Relaxed structures from a DFT study of these cases:
- a Ga vacancy with added 2 H near the interface of amorphous Al2O3 on amorphous InGaZnO4
- a Ga vacancy near the interface of amorphous Al2O3 on amorphous InGaZnO4

They can include metastable forms and reference structures, such as a clean host or a free molecule. Learned potentials proposed many of the starting structures, and made any amorphous part.

A periodic cell (Al52Ga19H2In20O158Zn20, charge +1), relaxed in r2SCAN:
271
Lattice="11 0 0 0 11 0 0 0 25.6374" pbc="T T T"
O 7.569 9.49 0.218
O 0.279 9.918 0.244
Ga 8.293 3.726 0.313
In 2.57 3.929 0.499
Zn 6.93 0.254 0.694
Zn 3.564 0.515 0.683
O 5.716 7.181 0.661
In 9.404 9.093 1.035
Ga 5.693 5.292 1.069
O 8.975 5.283 1.121
In 10.941 6.139 1.141
In 3.585 7.506 1.072
O 1.394 7.711 1.123
O 5.851 3.22 1.185
O 3.838 5.373 1.317
O 9.064 2.616 1.613
Zn 10.958 2.887 1.635
O 3.126 2.178 1.673
O 3.325 9.83 1.653
O 0.421 0.971 1.755
Zn 1.453 9.617 1.845
O 0.925 4.455 2.145
O 5.799 0.288 2.356
O 9.61 7.528 2.496
O 8.783 10.589 2.477
Ga 5.721 2.11 2.581
O 6.383 5.527 2.867
Zn 8.447 5.774 2.976
Ga 10.36 0.298 3.079
O 4.298 7.683 3.071
Ga 2.799 1.978 3.452
Zn 8.785 2.846 3.491
O 0.371 9.711 3.488
In 4.235 9.864 3.556
O 1.011 6.7 3.671
O 7.09 2.091 3.856
O 4.546 2.675 3.945
Zn 4.952 4.694 3.945
Ga 1.309 4.858 3.926
Ga 10.683 7.957 3.935
In 7.359 10.923 4.129
Zn 2.844 7.098 4.199
In 6.056 7.324 4.239
O 2.889 0.373 4.314
O 1.586 2.99 4.334
O 9.327 4.477 4.292
O 6.037 9.377 4.429
O 10.057 1.423 4.506
O 3.172 5.177 4.542
O 7.942 6.843 4.973
Zn 1.546 10.088 5.049
O 2.936 8.781 5.095
Ga 5.712 2.42 5.495
O 6.175 4.224 5.536
Zn 10.998 2.975 5.568
O 8.647 10.068 5.58
O 10.569 8.108 5.723
O 0.757 4.876 5.825
O 6.483 0.857 5.955
In 8.269 4.965 6.005
O 5.145 6.886 6.09
In 2.673 4.043 6.337
In 9.787 0.507 6.512
In 8.62 8.181 6.597
O 4.162 2.507 6.717
Zn 0.286 6.529 6.659
O 0.804 10.667 6.756
Zn 2.667 0.855 6.961
O 9.643 2.648 7.014
In 3.738 8.114 6.953
O 1.449 2.465 7.094
Zn 5.585 5.331 7.183
O 4.099 10.314 7.183
O 9.426 6.23 7.374
O 1.698 7.613 7.496
In 6.434 10.655 7.601
O 3.696 5.172 7.759
O 7.29 4.544 7.904
O 7.045 8.676 7.894
Ga 0.834 9.169 7.913
O 8.44 0.408 8.15
In 8.028 2.573 8.515
Ga 4.42 2.417 8.57
O 10.111 8.978 8.594
O 6.106 1.782 8.693
In 0.2 2.987 8.721
O 3.253 1.036 9.039
Zn 8.668 5.496 9.049
O 4.216 8.288 9.043
Ga 3.912 10.219 9.048
O 1.955 9.688 9.333
O 10.992 1.069 9.488
O 9.426 3.755 9.636
Ga 3.612 5.282 9.577
O 5.684 10.351 9.709
O 5.405 6.015 9.794
O 1.642 3.968 9.881
In 6.22 8.093 9.858
O 4.233 3.519 10.042
In 9.372 10.952 9.986
O 8.102 7.06 10.118
Ga 9.771 7.938 10.081
Zn 1.643 0.386 10.16
H 5.952 5.374 10.264
Zn 2.78 8.226 10.449
Zn 6.189 1.057 10.581
O 8.072 1.493 10.586
O 2.636 6.38 10.688
O 10.481 6.526 10.945
Ga 2.776 2.993 11.122
O 9.759 9.397 11.275
In 1.01 5.276 11.584
O 2.099 1.417 11.655
O 3.199 9.643 11.723
In 9.162 2.785 11.778
H 3.685 6.436 11.92
O 6.085 8.579 11.908
Zn 8.733 6.289 12.014
O 5.192 1.144 12.185
O 10.944 3.586 12.299
Zn 5.026 10.172 12.345
O 8.143 4.553 12.36
O 2.768 4.202 12.452
O 4.296 6.542 12.707
O 10.108 1.003 12.762
Ga 0.918 1.291 13.046
Ga 9.902 9.049 13.102
O 8.496 7.776 13.271
Ga 2.326 9.249 13.279
O 0.652 8.306 13.363
O 3.576 7.535 13.487
Ga 5.921 1.996 13.608
Zn 4.134 4.663 13.634
O 0.508 5.618 13.637
Ga 6.738 8.378 13.637
O 7.778 2.192 13.696
O 5.846 3.834 13.841
O 1.538 10.811 13.948
Al 7.725 4.072 14.013
Al 0.066 3.987 14.105
O 6.292 10.144 14.05
O 1.018 2.52 14.349
Al 0.673 7.014 14.609
O 9.571 9.97 14.633
In 9.309 1.087 14.797
O 9.424 3.755 14.837
O 7.503 5.585 15
O 3.119 9.217 15.04
O 5.811 7.609 15.221
O 5.34 1.455 15.323
O 4.163 5.718 15.376
Al 3.743 7.534 15.359
O 2.038 6.785 15.64
O 10.27 7.257 15.616
Al 6.205 10.917 15.621
Al 1.995 10.454 15.671
O 3.119 3.441 15.776
Al 5.878 5.739 15.811
Al 8.697 6.502 16.016
Al 1.436 2.533 16.088
O 0.691 4.283 16.057
Al 2.464 5.081 16.094
Al 9.885 8.986 16.095
O 7.831 0.335 16.204
O 2.308 1.028 16.309
Al 4.634 2.761 16.384
O 8.249 8.245 16.376
O 0.529 9.669 16.383
O 10.568 1.882 16.485
Al 9.82 3.569 16.675
O 5.805 4.099 16.688
O 5.556 9.758 16.775
Al 6.57 8.24 16.91
O 8.95 5.154 17.169
O 8.099 2.812 17.252
O 3.974 7.683 17.288
O 6.67 6.394 17.364
Al 7.302 4.337 17.605
O 2.776 10.171 17.666
Al 7.911 1.152 17.773
O 4.337 1.97 17.917
O 2.527 5.24 17.853
Al 4.241 9.325 17.86
O 1.575 2.61 18.049
Al 2.673 1.078 18.143
Al 1.031 9.595 18.092
Al 2.768 6.893 18.359
O 10.342 3.526 18.496
O 10.216 9.107 18.543
O 6.502 0.534 18.646
Al 10.908 1.796 18.623
O 1.406 7.959 18.574
O 9.346 0.81 18.742
Al 1.167 4.322 18.653
O 6.758 8.515 18.701
O 0.915 0.225 18.82
O 0.131 5.763 18.887
Al 7.221 6.8 19.138
Al 9.471 5.06 19.214
O 7.486 4.75 19.318
O 8.959 6.848 19.328
Al 10.712 7.451 19.274
Al 5.149 1.53 19.467
O 4.572 9.353 19.642
Al 9.495 10.303 19.65
Al 6.403 9.977 19.796
O 3.378 0.904 19.871
O 3.489 6.743 19.959
O 0.467 1.929 20.434
O 1.892 4.258 20.351
O 5.976 6.401 20.351
O 6.012 2.815 20.454
O 8.013 10.179 20.513
Al 0.988 0.215 20.716
Al 6.178 4.635 20.787
Al 4.868 7.771 20.757
O 2.089 9.779 20.846
O 5.591 0.365 20.883
O 9.786 4.719 20.941
Al 3.781 10.494 20.947
O 0.125 7.491 21.004
Al 2.968 5.482 21.074
O 10.465 10.376 21.077
Al 1.308 3.007 21.478
O 6.219 8.789 21.467
O 4.398 4.581 21.643
Al 6.614 1.672 21.821
Al 0.071 5.793 21.814
Al 1.681 8.188 21.774
O 3.627 8.251 22.013
Al 7.609 9.626 22.142
O 1.839 6.29 22.164
O 8.281 2.347 22.251
O 7.207 4.86 22.304
Al 8.892 4.199 22.392
O 1.011 0.487 22.533
O 2.705 2.464 22.498
O 0.44 3.975 22.639
O 3.883 10.944 22.76
Al 4.155 3.375 22.92
Al 10.623 10.252 22.87
O 7.008 0.113 23.017
O 9.077 9.084 22.993
O 5.622 2.403 23.132
O 9.798 5.942 23.091
Al 2.482 0.862 23.311
O 0.786 8.873 23.276
O 5.039 6.445 23.613
Al 4.157 7.915 23.639
Al 6.592 5.758 23.713
Al 5.365 10.835 23.743
Al 9.287 7.465 23.757
Al 8.707 1.717 23.871
O 10.012 0.537 24.192
O 9.323 3.539 24.216
O 7.593 7.164 24.201
Al 0.108 3.935 24.333
O 5.37 9.129 24.253
O 4.06 3.469 24.692
O 2.844 8.067 24.775
O 2.16 0.535 24.973
Al 5.716 2.645 25.025
Al 1.054 8.4 25.01
O 6.694 4.6 25.099
O 5.202 0.81 25.234
O 7.505 1.955 25.182
O 1.004 5.155 25.204
O 10.274 7.668 25.223
Al 6.564 8.22 25.203
O 0.603 2.581 25.357
Al 0.455 0.746 25.507

A periodic cell (Al52Ga19H2In20O158Zn20, charge +1), relaxed in r2SCAN:
271
Lattice="11 0 0 0 11 0 0 0 25.6374" pbc="T T T"
Ga 8.364 3.721 0.227
O 7.572 9.48 0.259
O 0.276 9.908 0.262
In 2.603 3.951 0.5
Zn 3.552 0.515 0.645
Zn 6.885 0.236 0.664
O 5.732 7.194 0.761
Ga 5.72 5.296 1.079
O 8.989 5.295 1.102
In 10.948 6.12 1.137
In 3.59 7.499 1.107
In 9.405 9.069 1.069
O 5.82 3.224 1.178
O 1.387 7.7 1.179
O 3.863 5.368 1.384
O 3.088 2.177 1.643
O 9.095 2.639 1.588
Zn 10.996 2.89 1.598
O 3.332 9.833 1.646
O 0.435 0.967 1.743
Zn 1.457 9.623 1.853
O 0.924 4.469 2.196
O 5.821 0.274 2.374
O 8.808 10.575 2.512
Ga 5.771 2.11 2.558
O 9.616 7.528 2.573
O 6.414 5.555 2.897
Zn 8.452 5.783 2.919
Ga 10.381 0.314 3.072
O 4.286 7.71 3.139
Ga 2.831 1.998 3.428
Zn 8.826 2.892 3.455
O 0.389 9.723 3.522
In 4.271 9.888 3.522
O 7.136 2.113 3.818
O 1.043 6.728 3.787
O 4.579 2.692 3.891
Zn 4.956 4.707 3.92
Ga 1.326 4.884 3.968
Ga 10.702 7.977 4.002
In 7.384 10.914 4.117
O 2.924 0.381 4.269
O 9.348 4.535 4.269
Zn 2.863 7.137 4.315
In 6.043 7.33 4.304
O 1.655 3.009 4.379
O 10.096 1.45 4.499
O 6.017 9.402 4.523
O 3.196 5.197 4.585
Zn 1.577 10.162 5.036
O 7.906 6.917 5.102
O 2.957 8.843 5.202
Ga 5.751 2.437 5.446
O 6.15 4.254 5.535
Zn 0.075 2.948 5.605
O 8.689 10.042 5.572
O 10.645 8.135 5.815
O 6.626 0.924 5.927
O 0.822 4.871 5.915
In 8.282 4.994 5.964
O 5.066 6.844 6.155
In 2.765 3.961 6.3
In 9.79 0.516 6.477
O 4.172 2.303 6.586
Zn 0.292 6.518 6.727
In 8.656 8.225 6.684
O 0.85 10.72 6.768
Zn 2.768 0.858 7.02
O 9.731 2.604 7.039
In 3.86 8.265 6.99
O 1.505 2.453 7.144
Zn 5.683 5.364 7.287
O 9.409 6.275 7.416
O 4.24 10.356 7.405
In 6.396 10.761 7.571
O 1.746 7.629 7.659
O 7.424 4.395 7.804
Ga 0.819 9.236 7.9
O 3.962 4.483 7.987
O 7.023 8.805 7.977
O 8.432 0.395 8.131
In 8.07 2.52 8.496
Ga 4.405 2.594 8.503
O 6.056 1.729 8.645
O 10.102 9.029 8.601
In 0.241 3.051 8.717
Zn 8.546 5.485 9.03
O 3.309 1.105 9.104
O 4.129 8.292 9.111
O 5.812 6.019 9.27
Ga 3.879 10.19 9.309
O 1.927 9.745 9.386
O 10.842 1.198 9.628
O 9.464 3.807 9.634
Zn 2.238 7.563 9.678
Ga 4.244 5.218 9.76
In 6.17 8.003 9.755
Zn 1.568 0.58 9.942
O 1.711 3.767 9.996
In 9.298 10.905 9.975
Ga 9.983 7.896 10.113
O 8.314 7.053 10.209
O 4.517 3.4 10.275
O 5.568 10.285 10.274
O 0.441 6.878 10.397
Zn 6.09 1.351 10.586
O 8.03 1.527 10.557
O 3.063 6.178 10.729
Ga 2.958 2.929 11.204
O 9.802 9.387 11.267
In 1.222 5.224 11.549
O 2.178 1.314 11.65
In 9.284 2.816 11.629
O 3.282 10.005 11.941
H 2.915 10.944 11.915
Zn 7.975 6.316 12.027
O 5.731 7.88 12.049
O 5.113 1.464 12.229
O 0.136 3.418 12.304
Zn 5.168 10.49 12.297
O 8.34 4.527 12.364
O 5.918 6.418 12.39
O 2.887 4.145 12.57
O 10.022 1.018 12.713
H 4.087 7.779 12.694
Ga 0.829 1.399 12.907
Zn 4.351 5.203 13.054
Ga 9.826 9.102 13.091
O 8.364 7.89 13.158
Ga 2.194 9.169 13.226
O 3.354 7.651 13.335
O 0.537 8.278 13.381
O 0.381 5.587 13.514
Ga 5.838 2.3 13.658
O 7.685 2.26 13.734
Ga 6.702 8.337 13.77
O 1.417 10.767 13.802
O 5.91 4.153 13.899
O 6.281 10.15 13.865
Al 7.899 4.084 14.003
Al 0.14 3.935 14.114
O 0.984 2.382 14.405
Al 0.509 6.934 14.582
O 9.553 10.029 14.616
In 9.319 1.187 14.766
O 9.489 3.638 14.832
O 7.614 5.606 14.954
O 4.09 5.668 15.104
O 5.705 7.539 15.132
Al 3.654 7.431 15.196
O 5.317 1.514 15.285
O 3.072 9.314 15.278
Al 5.846 5.469 15.402
Al 6.265 0 15.47
O 1.98 6.755 15.471
Al 1.72 10.547 15.513
O 10.166 7.277 15.65
O 3.089 3.385 15.846
O 0.718 4.285 15.956
Al 2.468 5.053 16.002
O 7.841 0.404 16.132
Al 1.451 2.502 16.139
Al 9.798 9.023 16.084
Al 8.565 6.555 16.164
O 2.271 0.935 16.349
O 8.108 8.348 16.257
Al 4.597 2.751 16.438
O 0.451 9.712 16.403
O 10.559 1.872 16.543
O 5.56 9.801 16.54
O 5.766 4.116 16.637
Al 9.797 3.551 16.707
Al 6.423 8.199 16.882
Al 3.908 9.426 16.899
O 3.99 7.676 17.107
O 8.056 2.856 17.239
O 8.989 5.135 17.159
O 6.815 6.389 17.276
Al 7.269 4.425 17.574
Al 7.901 1.186 17.735
O 2.525 5.309 17.768
O 4.301 1.956 17.949
O 2.817 10.168 17.937
O 1.577 2.61 18.056
Al 1.034 9.613 18.125
Al 2.664 1.035 18.229
Al 2.846 6.956 18.333
O 6.463 0.567 18.548
O 10.335 3.522 18.5
O 1.397 7.933 18.466
O 6.714 8.54 18.612
O 10.22 9.121 18.562
Al 10.879 1.8 18.652
Al 1.227 4.341 18.657
O 0.885 0.248 18.847
O 9.284 0.797 18.769
O 0.152 5.735 18.943
Al 7.236 6.859 19.103
Al 9.466 5.055 19.217
O 8.981 6.867 19.238
Al 10.74 7.446 19.241
O 7.476 4.803 19.296
Al 5.137 1.558 19.498
Al 6.347 10.065 19.619
Al 9.418 10.264 19.67
O 3.515 6.773 19.942
O 4.707 9.37 19.93
O 3.409 0.918 19.955
O 1.972 4.234 20.322
O 6.006 6.485 20.335
O 5.965 2.943 20.395
O 0.457 1.947 20.455
O 7.913 9.943 20.47
Al 0.917 0.219 20.746
Al 6.18 4.737 20.78
O 2.007 9.755 20.835
O 5.796 0.493 20.888
Al 4.912 7.838 20.879
Al 3.694 10.422 20.938
O 9.735 4.724 20.951
O 0.107 7.524 20.973
Al 2.973 5.523 21.055
O 10.362 10.438 21.107
Al 1.332 3.029 21.473
Al 6.598 1.857 21.736
O 4.404 4.663 21.68
Al 0.029 5.817 21.784
Al 1.657 8.163 21.793
O 6.183 8.592 21.96
O 1.793 6.274 22.121
O 3.549 8.201 22.081
Al 7.59 9.542 22.168
O 8.26 2.338 22.272
O 7.194 4.885 22.315
Al 8.887 4.199 22.448
O 1.014 0.454 22.546
O 2.713 2.471 22.506
O 0.444 3.994 22.616
O 3.916 10.935 22.719
Al 4.149 3.418 22.922
Al 10.607 10.212 22.886
O 9.089 9.055 23.004
O 5.627 2.446 23.113
O 9.801 5.999 23.065
O 7.133 0.072 23.152
Al 2.502 0.852 23.29
O 0.776 8.848 23.296
Al 6.592 5.777 23.74
Al 4.162 7.935 23.69
Al 5.39 10.806 23.729
Al 8.457 1.348 23.773
O 5.03 6.454 23.77
Al 9.277 7.464 23.797
O 9.965 0.464 24.177
O 9.328 3.687 24.215
Al 0.108 3.924 24.313
O 7.603 7.149 24.294
O 5.288 9.171 24.428
O 4.068 3.494 24.69
O 2.824 8.036 24.821
O 2.151 0.513 24.948
Al 5.728 2.677 25.017
Al 1.052 8.389 25.035
O 6.697 4.587 25.109
O 5.196 0.835 25.203
O 7.505 1.941 25.174
O 1.027 5.12 25.221
Al 6.54 8.214 25.249
O 0.575 2.553 25.324
O 10.28 7.656 25.261
Al 0.434 0.732 25.476

A periodic cell (Al52Ga19H2In20O158Zn20, charge +1), relaxed in r2SCAN:
271
Lattice="11 0 0 0 11 0 0 0 25.6374" pbc="T T T"
Ga 8.356 3.714 0.227
O 7.565 9.465 0.245
O 0.267 9.893 0.258
In 2.602 3.922 0.494
Zn 3.556 0.457 0.62
Zn 6.885 0.221 0.673
O 5.734 7.176 0.779
Ga 5.714 5.275 1.092
In 10.938 6.101 1.126
In 3.579 7.475 1.109
In 9.394 9.051 1.059
O 5.81 3.197 1.179
O 8.988 5.254 1.177
O 1.371 7.681 1.169
O 3.854 5.344 1.383
O 3.13 2.134 1.641
O 9.08 2.597 1.566
Zn 10.973 2.87 1.596
O 3.316 9.787 1.632
O 0.438 0.952 1.752
Zn 1.441 9.6 1.852
O 0.927 4.437 2.171
O 5.762 0.23 2.353
Ga 5.627 2.06 2.534
O 8.777 10.567 2.49
O 9.606 7.512 2.568
O 6.398 5.512 2.919
Zn 8.441 5.795 2.983
Ga 10.352 0.3 3.06
O 4.277 7.679 3.144
Ga 2.753 1.939 3.408
Zn 8.675 2.868 3.384
O 0.362 9.709 3.511
In 4.256 9.854 3.511
O 1.049 6.705 3.745
O 7.02 2.068 3.794
O 4.5 2.656 3.92
Zn 4.943 4.662 3.931
Ga 1.351 4.867 3.927
Ga 10.71 7.952 3.981
In 7.379 10.893 4.126
O 2.882 0.326 4.241
Zn 2.865 7.092 4.325
In 6.026 7.308 4.313
O 1.567 2.956 4.352
O 9.303 4.397 4.354
O 9.999 1.432 4.471
O 6.011 9.382 4.514
O 3.177 5.141 4.57
O 7.916 6.85 5.044
Zn 1.544 10.117 5.043
O 2.928 8.802 5.199
Ga 5.728 2.372 5.437
Zn 10.762 3.132 5.391
O 6.13 4.195 5.566
O 8.709 10.028 5.565
O 10.646 8.078 5.79
O 0.78 4.838 5.863
O 6.681 0.916 5.963
In 8.196 4.958 6.022
In 2.655 3.77 6.202
O 5.06 6.823 6.165
In 9.784 0.542 6.469
O 4.183 2.211 6.603
In 8.679 8.198 6.644
Zn 0.315 6.483 6.733
O 0.807 10.668 6.764
Zn 2.745 0.758 7.047
O 9.669 2.646 7.012
In 3.811 8.23 6.994
O 1.501 2.321 7.176
Zn 5.543 5.274 7.272
O 9.411 6.226 7.383
O 4.254 10.304 7.393
In 6.401 10.736 7.593
O 1.703 7.62 7.699
O 3.8 4.465 7.821
O 7.348 4.431 7.912
O 7.019 8.752 7.895
Ga 0.782 9.234 7.946
O 8.455 0.404 8.152
Ga 4.385 2.483 8.504
In 8.015 2.51 8.538
In 0.196 3.067 8.621
O 10.056 9.021 8.615
O 6.046 1.678 8.726
Zn 8.702 5.445 9.041
O 3.332 0.998 9.09
O 4.116 8.262 9.092
O 5.506 5.926 9.268
Ga 3.887 10.142 9.333
O 1.889 9.751 9.429
Ga 3.299 4.926 9.547
O 1.5 4.314 9.627
In 6.18 7.911 9.622
O 10.908 1.252 9.671
O 9.43 3.738 9.657
H 5.998 5.256 9.756
Zn 2.144 7.686 9.769
Zn 1.65 0.68 10.003
In 9.365 10.945 9.993
O 4.263 3.429 10.137
O 8.274 6.998 10.173
Ga 9.905 7.926 10.158
O 5.588 10.247 10.268
O 0.373 6.964 10.509
O 8.025 1.485 10.615
Zn 6.119 1.111 10.685
O 2.977 6.262 10.752
O 9.765 9.419 11.299
In 1.098 5.209 11.568
O 2.276 1.461 11.684
In 9.246 2.807 11.699
O 5.878 7.97 11.701
Ga 3.559 2.806 11.754
O 3.343 10.017 11.862
H 3.086 10.973 11.942
Zn 7.921 6.414 12.094
O 5.069 1.759 12.214
O 0.125 3.449 12.316
O 5.915 6.616 12.307
Zn 5.232 9.719 12.334
O 8.421 4.625 12.372
O 2.975 4.326 12.534
Zn 3.992 6.011 12.523
O 10.101 0.996 12.731
Ga 0.897 1.418 12.901
Ga 2.241 9.109 13.14
Ga 9.89 9.163 13.135
O 8.449 7.935 13.207
O 3.411 7.719 13.351
O 0.545 8.306 13.435
O 7.794 2.279 13.635
O 0.418 5.624 13.598
Ga 5.949 2.368 13.689
O 1.532 10.757 13.734
O 6.058 4.184 13.907
O 6.347 10.105 13.934
Al 7.952 4.166 14.005
Al 0.165 3.965 14.157
O 1.024 2.407 14.4
Ga 7.132 8.44 14.352
Al 0.517 6.988 14.676
O 9.562 10.034 14.707
In 9.361 1.191 14.78
O 9.508 3.666 14.856
O 7.646 5.685 14.977
O 4.053 5.709 15.112
Al 3.666 7.471 15.134
Al 5.797 5.447 15.211
O 5.721 7.511 15.195
O 5.367 1.567 15.277
O 3.159 9.345 15.335
Al 1.819 10.562 15.448
Al 6.261 0.027 15.498
O 1.983 6.832 15.585
O 10.161 7.334 15.778
O 3.115 3.405 15.851
O 0.752 4.293 15.985
Al 2.529 5.098 15.995
O 7.844 0.458 16.132
Al 1.496 2.525 16.137
O 7.987 8.392 16.134
Al 8.555 6.573 16.24
Al 9.86 9.08 16.249
O 2.315 0.95 16.332
Al 4.64 2.817 16.431
O 0.558 9.742 16.355
O 10.58 1.885 16.543
O 5.78 4.202 16.609
O 5.596 9.833 16.593
Al 9.812 3.562 16.723
Al 3.946 9.461 16.93
Al 6.265 8.12 16.976
O 9.027 5.146 17.191
O 4.128 7.724 17.208
O 8.053 2.9 17.251
O 6.932 6.429 17.383
Al 7.267 4.489 17.574
Al 7.907 1.23 17.736
O 2.575 5.323 17.781
O 4.35 2.001 17.936
O 2.876 10.219 17.977
O 1.61 2.607 18.056
Al 1.121 9.652 18.059
Al 2.719 1.077 18.208
Al 2.89 6.975 18.332
O 10.147 9.13 18.341
O 10.368 3.522 18.504
O 1.428 7.978 18.457
O 6.487 0.599 18.565
Al 10.903 1.8 18.64
Al 1.262 4.352 18.633
O 6.758 8.564 18.643
O 9.298 0.812 18.748
O 0.876 0.23 18.834
O 0.183 5.745 18.901
Al 9.493 5.06 19.199
Al 7.292 6.891 19.16
Al 10.784 7.449 19.187
O 7.509 4.815 19.32
O 9.035 6.894 19.266
Al 5.168 1.593 19.491
Al 6.368 10.088 19.619
Al 9.434 10.258 19.601
O 3.438 0.968 19.941
O 4.733 9.386 19.937
O 3.526 6.787 19.955
O 1.972 4.241 20.32
O 0.474 1.931 20.443
O 5.992 2.958 20.403
O 6.031 6.502 20.359
O 7.944 9.979 20.461
Al 0.938 0.203 20.722
Al 6.215 4.748 20.783
O 2.068 9.779 20.843
O 5.795 0.506 20.895
O 9.767 4.736 20.933
O 0.158 7.55 20.919
Al 4.925 7.853 20.886
Al 3.743 10.479 20.922
O 10.405 10.366 21.038
Al 2.984 5.525 21.053
Al 1.326 3.03 21.461
Al 6.613 1.87 21.742
O 4.413 4.664 21.684
Al 0.041 5.845 21.751
Al 1.695 8.173 21.776
O 6.2 8.614 21.962
O 1.793 6.27 22.118
O 3.568 8.174 22.094
Al 7.61 9.557 22.152
O 8.281 2.337 22.283
O 7.224 4.883 22.323
Al 8.931 4.211 22.444
O 1.001 0.444 22.527
O 2.707 2.466 22.502
O 0.418 3.966 22.613
O 3.924 10.942 22.717
Al 10.619 10.195 22.848
Al 4.149 3.411 22.915
O 9.812 6.022 23.027
O 9.102 9.056 22.984
O 5.636 2.453 23.113
O 7.14 0.067 23.151
Al 2.492 0.841 23.276
O 0.785 8.837 23.282
Al 6.609 5.759 23.749
Al 4.16 7.91 23.702
Al 5.397 10.782 23.723
Al 8.455 1.324 23.771
O 5.051 6.444 23.795
Al 9.277 7.467 23.782
O 9.969 0.449 24.163
O 9.334 3.731 24.233
Al 0.115 3.908 24.313
O 7.614 7.137 24.3
O 5.279 9.153 24.434
O 4.065 3.476 24.686
O 2.818 8.009 24.821
O 2.145 0.495 24.935
Al 5.727 2.658 25.013
Al 1.047 8.372 25.024
O 6.702 4.578 25.127
O 5.2 0.816 25.194
O 7.506 1.931 25.166
O 1.032 5.106 25.216
Al 6.532 8.19 25.249
O 0.573 2.535 25.329
O 10.274 7.64 25.251
Al 0.43 0.712 25.466
